| formula | symmetry | method | result |
|---|---|---|---|
| barium iron scandium oxide (Ba₂FeScO₅) | P2₁/m | r²SCAN+U | average spin moment per Fe atom including induced moments 5 μB |
| potassium lithium copper arsenide (KLi₂Cu₂As₂) | R3̄m | r²SCAN | volume per atom 18.9 Å³ per atom |